DFT results

Zn5S3Se2 (I-4m2), Ga substituting for Zn (next to 4 S), 1 in 25 by PBEsol+D3(BJ) (remark: doubtful: the moment doesn't fit the electron count, so bands are partly filled on this k-mesh) -> calculated largest spacing between adjacent energy levels near the Fermi level 1.494 eV, calculated energy gap between occupied and unoccupied states 0.000 eV
Mg2ZnO3 (Immm, no. 71), neutral antisite zinc on the magnesium sublattice, 30-atom supercell under +1.5% (001) biaxial strain ({110} of the parent cubic lattice) by SCAN -> calculated largest spacing between adjacent energy levels near the Fermi level 3.121 eV, calculated energy gap between occupied and unoccupied states 3.121 eV
Ga4AlP5 (Cm, no. 8) by HSE06@PBE -> calculated largest spacing between adjacent energy levels near the Fermi level 2.207 eV, calculated energy gap between occupied and unoccupied states 2.207 eV
CdHgS2 (R3m, no. 160), neutral sulfur-site vacancy (next to 1 Cd and 3 Hg), calculated in a cell of 28 atoms by DFT-PBEsol -> calculated largest spacing between adjacent energy levels near the Fermi level 1.098 eV, calculated energy gap between occupied and unoccupied states 1.098 eV
NaSr2LaTi4O12 (P-42m, no. 111), neutral antisite sodium on the titanium sublattice, calculated in a cell of 40 atoms by DFT-PBE -> calculated largest spacing between adjacent energy levels near the Fermi level 2.012 eV, calculated energy gap between occupied and unoccupied states 0.000 eV
AlTaO4 (aluminium tantalate) (I41md, no. 109), neutral antisite tantalum on the aluminum sublattice, calculated in a cell of 36 atoms by DFT-PBEsol -> calculated largest spacing between adjacent energy levels near the Fermi level 1.952 eV, calculated energy gap between occupied and unoccupied states 0.234 eV
Zn2Mn3O8 (P63mc), Cu substituting for Zn (6-fold site), 1 in 4 by DFT-HSE06 (remark: doubtful) -> calculated largest spacing between adjacent energy levels near the Fermi level 1.363 eV, calculated energy gap between occupied and unoccupied states 0.665 eV, total spin magnetic moment of the cell 17 Bohr magnetons, largest on-site spin moment 2.994 Bohr magnetons
CdZnTe2 (P3m1) by HSE06@PBE -> calculated largest spacing between adjacent energy levels near the Fermi level 1.629 eV, calculated energy gap between occupied and unoccupied states 1.629 eV
Ga2SeS, sheet by DFT-HSE06 -> calculated largest spacing between adjacent energy levels near the Fermi level 3.227 eV, calculated energy gap between occupied and unoccupied states 3.227 eV
3C-carborundum (F-43m, no. 216), boron on the carbon site, site fraction 1/27 by DFT-HSE06 -> calculated largest spacing between adjacent energy levels near the Fermi level 1.698 eV, calculated energy gap between occupied and unoccupied states 0.000 eV [expt.: undoped SiC (3C, F-43m): band gap 2.36 eV (approximate)]
GaAl3PAs3 (R3m, no. 160) by mBJ -> calculated largest spacing between adjacent energy levels near the Fermi level 1.976 eV, calculated energy gap between occupied and unoccupied states 1.976 eV
GeSiP2, Se substituting for P (site 5 of 6) in a sheet, 8.33% Se by DFT-PBE -> calculated largest spacing between adjacent energy levels near the Fermi level 1.387 eV, calculated energy gap between occupied and unoccupied states 0.000 eV
SnGe4Si (C2), neutral Li interstitial, 24-atom cell by DFT-r2SCAN -> calculated largest spacing between adjacent energy levels near the Fermi level 0.508 eV, calculated energy gap between occupied and unoccupied states 0.000 eV
In3AlN4 (P3m1) by DFT-HSE06 -> calculated largest spacing between adjacent energy levels near the Fermi level 1.295 eV, calculated energy gap between occupied and unoccupied states 1.295 eV
SnSiO4 (C2221, no. 20) by r²SCAN+rVV10 -> calculated largest spacing between adjacent energy levels near the Fermi level 3.580 eV, calculated energy gap between occupied and unoccupied states 3.580 eV
InSb3Te6, freestanding sheet by DFT (LDA) -> calculated largest spacing between adjacent energy levels near the Fermi level 0.227 eV, calculated energy gap between occupied and unoccupied states 0.227 eV